First-principles data

formula, symmetry, system, theory, computed band gap [eV]
aktashite (Cu₆Hg₃As₄S₁₂), -, "+3% [0001] uniaxial strain, lateral dimensions fixed", LDA, 0.2
Al1 N5 Sc2 Y2, R3̄m, -, LAK, 0.8
C1 Ge1 Si2, I4̄2d, -, PBE0@PBE, 1.7
ordered Zr₀.₅Hf₀.₅O₂, P4/mmm, in the ZrTiO₄ lattice, LDA, 3.3